Simulation summary

La3Ga (space group No. 221) by PW91 → calculated band-gap energy 0.00 eV [measured: band gap = 0 eV (Cu3Au type, a metal, no gap)]
CaCdF4 (space group No. 166), (11-20) surface plane, 5.7 Å film by HSE06@PBE → calculated band-gap energy 5.95 eV